Calculated properties

| formula | case | theory | remark | ¹⁷O NMR quadrupolar coupling parameter C_Q [MHz] |
|---|---|---|---|---|
| amorphous InGaZnO4 of low density (5.24 g/cm³) | O atom (bonded to 4 In; 2.94 Å from the defect) at an O vacancy holding one H (charge +1; as H on metal; the missing O was bonded to 1 In and 2 Zn; nearest metals Zn at 1.8 Å, In at 2.2 Å, Zn at 2.9 Å, Ga at 3.1 Å and Ga at 3.2 Å) | HSE06 on r²SCAN geometries | such values missed their lab check; a learned potential made the glass | 2.43 |